Computed values

[DFT (LDA)] WRe₂SnTe₈ in Pm, monoclinic: density of states within about 0.4 eV of the Fermi level = 0.632 states/eV per atom
[DFT-PBEsol] Si2CGe in Cm, +2.4% biaxial strain in the (010) plane, other dimensions held (remark: doubtful): energy relative to the unstrained cell = 15.10 meV/atom
[PW91] HfTiN in Cmmm (remark: doubtful: it includes the strain energy of another functional's geometry): formation energy = -1.27 eV/atom
[DFT-r2SCAN] AlB2-type yttrium diboride, (0001) biaxial strain, ε_∥ = +2%, ε_⊥ = 0: density of states within about 0.2 eV of the Fermi level = 0.279 states/eV per atom, mean Fermi velocity = 6.491 10⁵ m/s, energy relative to the unstrained cell = 12.18 meV/atom, mean in-plane stress, positive in tension = 7.875 GPa